When YAl3S6 (space group P21/c) is calculated with r2SCAN+rVV10, the magnetization M is 0.0 μ_B/atom.
When Sr5Ni2Pd11 (space group R-3m) is calculated with r2SCAN (remark: the magnetic order is undecided), the magnetization M is 0.1 μ_B/atom.
We ran r2SCAN+rVV10 on Be4SnS4 (space group Cm) and found that its atomic volume is 16 Å³/atom.
When Cu2Hg2SiSe5 (space group C2221) is calculated with r2SCAN+rVV10, the ΔE_f is -0.3 eV/atom.